Within HSE06 on r2SCAN geometries, an In atom (bonded to 5 O; 2.87 Å from the defect) at interstitial H (charge +1; as a hydroxyl; nearest metals In at 2.8 Å, Zn at 2.8 Å, In at 2.9 Å, Ga at 3.4 Å and In at 3.7 Å) in amorphous multicomponent oxide with In, Ga and Zn cations in a mole ratio of 10:1:1 (remark: such values missed their lab check, which had only other elements; a learned potential made the glass; includes a lasting rearrangement of the glass) is found to have a ¹¹⁵In quadrupolar coupling constant C_Q of -284 MHz. Within r²SCAN, an In atom (bonded to 6 O at 2.07 to 2.62 Å) in amorphous In-Ga-Zn oxide (In:Ga:Zn = 3:2:1) (defect-free, quenched sample 3) (remark: such values missed their lab check, which had only other elements; a learned potential made the glass) is found to have a ¹¹⁵In quadrupolar coupling constant C_Q of 208 MHz and an electric field gradient asymmetry parameter of 0.55. Within HSE06 on r2SCAN geometries, an In atom (bonded to 5 O; 2.75 Å from the defect) at two interstitial H from a split H2 (charge 0; as one H on metal and a hydroxyl; the metals nearest to either H are Zn at 1.6 Å, In at 2.7 Å, In at 2.8 Å, Zn at 2.8 Å and In at 3.1 Å) in amorphous multicomponent oxide with In, Ga and Zn cations in a mole ratio of 2:1:2 (remark: such values missed their lab check, which had only other elements; a learned potential made the glass) is found to have a ¹¹⁵In quadrupolar coupling constant C_Q of 87 MHz. Within LAK on r2SCAN geometries, an In atom (neighbours O at 2.06, 2.09, 2.12, 2.19 and 2.44 Å; nearest metal Ga at 3.40 Å; 2.34 Å from the defect) at an O vacancy (charge +2; the missing O was bonded to 2 In and 2 Zn; nearest metals In at 2.3 Å, In at 2.6 Å, Zn at 2.7 Å, Zn at 3.0 Å and Zn at 3.1 Å) in amorphous In-Ga-Zn oxide (In:Ga:Zn = 2:1:3) (remark: such values missed their lab check, which had only other elements; a learned potential made the glass; the sign means little, as η is near 1) is found to have a ¹¹⁵In quadrupolar coupling constant C_Q of -140 MHz and an electric field gradient asymmetry parameter of 0.98. An In atom (bonded to 5 O at 2.07 to 2.26 Å) in amorphous In-Ga-Zn oxide (In:Ga:Zn = 4:1:1) (defect-free, quenched sample 7) was studied in HSE06 on r2SCAN geometries (remark: such values missed their lab check, which had only other elements; a learned potential made the glass), where its ¹¹⁵In quadrupolar coupling constant C_Q equals -146 MHz. Within HSE06 on r2SCAN geometries, an In atom (bonded to 5 O; to 6 O without the defect; 2.49 Å from the defect) at interstitial H (charge -1; as a hydroxyl; nearest metals Zn at 2.2 Å, In at 2.4 Å, In at 2.5 Å, In at 2.7 Å and In at 3.1 Å) in amorphous InZnO_x (In/Zn = 5/1) (remark: such values missed their lab check, which had only other elements; a learned potential made the glass; the structure isn't a minimum in HSE06; it may ionize in a larger cell; metals trap two of the electrons, and in HSE06 such forms are almost never as stable as charge +1; includes a lasting rearrangement of the glass) is found to have a ¹¹⁵In quadrupolar coupling constant C_Q of 149 MHz. An In atom (with a share of the trapped electrons; neighbours O at 2.10, 2.20, 2.33 and 2.42 Å; nearest metal In at 2.78 Å; 1.88 Å from the defect) at an O vacancy (charge 0; the missing O was bonded to 3 In and 1 Ga; nearest metals In at 1.9 Å, In at 2.1 Å, In at 2.3 Å, Ga at 2.9 Å and Zn at 3.3 Å) in amorphous In-Ga-Zn oxide (In:Ga:Zn = 3:1:2) was studied in LAK on r2SCAN geometries (remark: such values missed their lab check, which had only other elements; a learned potential made the glass), where its ¹¹⁵In quadrupolar coupling constant C_Q equals -374 MHz and its electric field gradient asymmetry parameter equals 0.30. Within r²SCAN, an In atom (bonded to 6 O; 3.39 Å from the defect) at an O vacancy (charge +2; the missing O was bonded to 2 In and 1 Ga; nearest metals Ga at 2.0 Å, In at 2.0 Å, In at 2.5 Å, In at 3.4 Å and In at 3.4 Å) in amorphous InGaO_x (In/Ga = 2/1) (remark: such values missed their lab check, which had only other elements; a learned potential made the glass) is found to have a ¹¹⁵In quadrupolar coupling constant C_Q of 86 MHz and an electric field gradient asymmetry parameter of 0.43. An In atom (bonded to 5 O; 2.58 Å from the defect) at two interstitial H from a split H2 (charge 0; as one H on metal and a hydroxyl; the metals nearest to either H are Zn at 1.6 Å, Zn at 1.7 Å, In at 2.6 Å, Zn at 2.6 Å and In at 2.6 Å) in amorphous In-Zn oxide (In:Zn = 2:1) was studied in LAK on r2SCAN geometries (remark: such values missed their lab check, which had only other elements; a learned potential made the glass), where its ¹¹⁵In quadrupolar coupling constant C_Q equals -366 MHz. Within HSE06 on r2SCAN geometries, an In atom (bonded to 5 O; 3.34 Å from the defect) at an O vacancy (charge +2; the missing O was bonded to 1 In and 3 Zn; nearest metals Zn at 1.7 Å, Zn at 1.9 Å, Zn at 2.5 Å, In at 2.7 Å and Zn at 3.3 Å) in amorphous InZnO_x (In/Zn = 1/5) (remark: such values missed their lab check, which had only other elements; a learned potential made the glass; includes a lasting rearrangement of the glass) is found to have a ¹¹⁵In quadrupolar coupling constant C_Q of 143 MHz. An In atom (bonded to 6 O at 2.16 to 2.26 Å) in amorphous multicomponent oxide with In, Ga and Zn cations in a mole ratio of 3:1:1 (defect-free, quenched sample 6) was studied in HSE06 on r2SCAN geometries (remark: such values missed their lab check, which had only other elements; a learned potential made the glass; the sign means little, as η is near 1), where its ¹¹⁵In quadrupolar coupling constant C_Q equals -103 MHz. Within HSE06 on r2SCAN geometries, an In atom (bonded to 6 O at 2.13 to 2.33 Å) (the lower in coupling of 2 such) in amorphous InGaO_x (In/Ga = 3/1) (defect-free, quenched sample 6) (remark: such values missed their lab check, which had only other elements; a learned potential made the glass) is found to have a ¹¹⁵In quadrupolar coupling constant C_Q of -181 MHz. Within r²SCAN, an In atom (bonded to 5 O at 2.03 to 2.49 Å) in amorphous InGaO_x (In/Ga = 1/1) (defect-free, quenched sample 7) (remark: such values missed their lab check, which had only other elements; a learned potential made the glass) is found to have a ¹¹⁵In quadrupolar coupling constant C_Q of 256 MHz and an electric field gradient asymmetry parameter of 0.50. An In atom (bonded to 5 O; 3.79 Å from the defect) at an O vacancy holding one H (charge -1; as H on metal; the missing O was bonded to 2 In and 2 Zn; nearest metals Zn at 1.9 Å, In at 2.1 Å, Zn at 2.4 Å, In at 2.5 Å and Zn at 2.9 Å) in amorphous InZnO_x (In/Zn = 1/2) was studied in HSE06 on r2SCAN geometries (remark: such values missed their lab check, which had only other elements; a learned potential made the glass; it may ionize in a larger cell; metals trap two of the electrons, and in HSE06 such forms are almost never as stable as charge +1; includes a lasting rearrangement of the glass), where its ¹¹⁵In quadrupolar coupling constant C_Q equals 161 MHz. Within HSE06 on r2SCAN geometries, an In atom (neighbours O at 2.10, 2.11 and 2.19 Å; H at 1.87 and 1.91 Å; nearest metal In at 3.16 Å; 1.87 Å from the defect) at an O vacancy holding two H (charge 0; as two H on metals; the missing O was bonded to 4 In; nearest metals In at 2.1 Å, In at 2.2 Å, In at 2.4 Å, In at 2.9 Å and In at 3.9 Å) in amorphous form of In2O3 (remark: such values missed their lab check, which had only other elements; a learned potential made the glass) is found to have a ¹¹⁵In quadrupolar coupling constant C_Q of 218 MHz and an electric field gradient asymmetry parameter of 0.23. Within r²SCAN, an In atom (neighbours O at 2.07, 2.08, 2.17, 2.23 and 2.24 Å; nearest metal Zn at 3.08 Å; 3.94 Å from the defect) at an O vacancy (charge +2; the missing O was bonded to 3 In and 1 Zn; nearest metals In at 2.0 Å, Zn at 2.3 Å, In at 2.4 Å, In at 2.7 Å and In at 3.5 Å) in amorphous InZnO_x (In/Zn = 1/3) (remark: such values missed their lab check, which had only other elements; a learned potential made the glass; includes a lasting rearrangement of the glass; the sign means little, as η is near 1) is found to have a ¹¹⁵In quadrupolar coupling constant C_Q of 305 MHz and an electric field gradient asymmetry parameter of 0.93. Within r²SCAN, an In atom (bonded to 6 O; 3.98 Å from the defect) at interstitial H (charge +1; as a hydroxyl; nearest metals Ga at 2.3 Å, Zn at 2.3 Å, Zn at 2.7 Å, Ga at 2.8 Å and In at 3.0 Å) in low-density a-InGaZnO4 (ρ = 5.53 g/cm³) (remark: such values missed their lab check, which had only other elements; a learned potential made the glass) is found to have a ¹¹⁵In quadrupolar coupling constant C_Q of 113 MHz and an electric field gradient asymmetry parameter of 0.72. An In atom (bonded to 5 O at 2.04 to 2.25 Å) in amorphous In-Ga-Zn oxide (In:Ga:Zn = 1:1:2) (defect-free, quenched sample 8) was studied in HSE06 on r2SCAN geometries (remark: such values missed their lab check, which had only other elements; a learned potential made the glass), where its ¹¹⁵In quadrupolar coupling constant C_Q equals 152 MHz. Within HSE06 on r2SCAN geometries, an In atom (bonded to 5 O; 3.49 Å from the defect) at interstitial H (charge -1; as H on metal; nearest metals Ga at 1.5 Å, Ga at 3.0 Å, Ga at 3.0 Å, Ga at 3.2 Å and Ga at 3.3 Å) in amorphous InGaO_x (In/Ga = 1/5) (remark: such values missed their lab check, which had only other elements; a learned potential made the glass; usually not the lowest form at this charge; the sign means little, as η is near 1) is found to have a ¹¹⁵In quadrupolar coupling constant C_Q of 227 MHz. Within r²SCAN, an In atom (bonded to 6 O; 3.85 Å from the defect) (the lower in coupling of 2 such) at an O vacancy holding two H (charge 0; as two H on metals; the missing O was bonded to 3 In; nearest metals In at 1.9 Å, In at 2.1 Å, In at 2.3 Å, In at 3.1 Å and Ga at 3.4 Å) in amorphous multicomponent oxide with In, Ga and Zn cations in a mole ratio of 2:1:1 (remark: such values missed their lab check, which had only other elements; a learned potential made the glass) is found to have a ¹¹⁵In quadrupolar coupling constant C_Q of 123 MHz and an electric field gradient asymmetry parameter of 0.58.